Hf$_2$MoPd(110) slab (Fm$\bar{3}$m), 11.5 Å thin film by WC => calculated bandgap 0.00 eV
In$_3$Al$_2$N$_3$P$_2$ (Cm), Zn at the In position ($\mathrm{Zn_{In}}$) (site 2 of 3), 1/9 substitution by DFT (r2SCAN) => substitution energy E$_{sub}$ 0.18 eV
Pb$_5$SnS$_5$Se (P3m1), Ag at the Sn position ($\mathrm{Ag_{Sn}}$), 1/4 substitution by r2SCAN+rVV10 => calculated largest gap near E$_F$ 0.303 eV, calculated energy of the lowest unoccupied state relative to the highest occupied state 0.000 eV
Cd7ZnS5Se3 (P3m1), neutral Cd interstitial, 48-atom cell by hybrid DFT (HSE06) => calculated largest gap near E$_F$ 0.990 eV, calculated energy of the lowest unoccupied state relative to the highest occupied state 0.562 eV
ZnAuAg$_3$ (Cm) by WC => density of states within about 0.4 eV of the Fermi energy 0.280 states/eV per atom
TaPO$_5$ (P4/nmm), neutral Ta vacancy ($\mathrm{V_{Ta}}$), 28-site supercell by DD-RSH-CAM (remark: doubtful: the k-mesh, or the interpolation on it, may be too coarse) => calculated largest gap near E$_F$ 1.145 eV, calculated energy of the lowest unoccupied state relative to the highest occupied state 0.914 eV
Ir$_2$Co(110) slab (I4/mmm), 9.4 Å thin film by hybrid DFT (HSE06) (remark: doubtful) => work function φ 4.97 eV
SrBiAsO$_5$ (P$\bar{1}$), S at the O position ($\mathrm{S_{O}}$) (site 5 of 5), 1/30 substitution by TPSSh => calculated largest gap near E$_F$ 4.096 eV, calculated energy of the lowest unoccupied state relative to the highest occupied state 4.096 eV
NaCl-type cerium monoxide(001) slab, 12.3 Å thin film by HSE03 => work function φ 2.13 eV
Ca$_2$Ti$_2$SnO$_8$(110) slab (C2/m), 10.5 Å thin film by DFT (r2SCAN) => E$_{vac}$ − E$_{VBM}$ 6.38 eV
BaCoGa6 (P4/mmm), Ru substituting for Co, 1 in 4 by DFT (r2SCAN) (remark: doubtful: two programs disagree under PBEsol) => c 8.227 Å
Sb$_3$SeS$_2$ (P1) by DFT (LDA) => calculated bandgap 0.00 eV
zincblende beryllium telluride, Ge at the Te position ($\mathrm{Ge_{Te}}$), 1/27 substitution by DFT (PBEsol) (remark: doubtful: the moment doesn't fit the electron count, so bands are partly filled on this k-mesh) => M$_{tot}$ per cell 1.25 μ_B, maximum local spin moment 0.233 μ_B
TaPt(110) slab (Cmcm), 8.1 Å thin film by DFT (PBEsol) => work function φ 4.33 eV
Ag$_2$Ti$_2$HfS$_6$ (P$\bar{3}$1m) by DFT (PBEsol) => formation energy per atom -1.12 eV per atom
ZrTiAs$_2$ (R3m) by DFT (r2SCAN) => atomic volume 19.0 Å³ per atom
monoclinic zinc molybdate, Rh at the Zn position ($\mathrm{Rh_{Zn}}$), 1/4 substitution by DSH => calculated largest gap near E$_F$ 2.015 eV, calculated energy of the lowest unoccupied state relative to the highest occupied state 0.000 eV, M$_{tot}$ per cell 1 μ_B, maximum local spin moment 0.419 μ_B [experiment: undoped ZnMoO4 (wolframite, P2/c): band gap = 3.22 eV]
SnZnTe$_2$ (P6$_3$mc) by DFT (r2SCAN) => electron effective mass m* 0.29 m₀
Ag$_5$Se(10$\bar{1}$0) slab (P$\bar{6}$2m), 17.5 Å thin film by PET-OMat-S (machine-learned potential) => surface energy γ 0.48 J m⁻²
Sc$_4$NbCo$_5$(101) slab (P4/mmm), 12.1 Å thin film by DFT (PBEsol) => surface energy γ 2.38 J m⁻²
Mn$_2$CoAl$_3$ (P4/mmm), Cd at the Al position ($\mathrm{Cd_{Al}}$) (12-fold site), 1/12 substitution by PBEsol+DMFT => max. long-lived d moment (PM state) 2.405 μ_B, maximum short-time (τ = 0) d-shell moment 2.856 μ_B
Ti$_2$NbRh$_3$(110) slab (P4/mmm), 6.2 Å thin film by hybrid DFT (HSE06) => density of states within about 0.2 eV of the Fermi energy 0.513 states/eV per atom
Cu$_2$InAlS$_2$Se$_2$ (C2) by hybrid DFT (HSE06) => atomic volume 21.7 Å³ per atom
YScCr2O8 (I-4m2), (100) surface, 6.9 Å film by hybrid DFT (HSE06) => calculated bandgap 2.24 eV